* CsYO2 (P6_3/mmc): MACE-MPA-0 (machine-learned potential) volume 19.0 Å³/atom
* ordered Ga0.4Al0.6As0.8Sb0.2 (R3m): GFN1-xTB (tight binding) volume 23.4 Å³/atom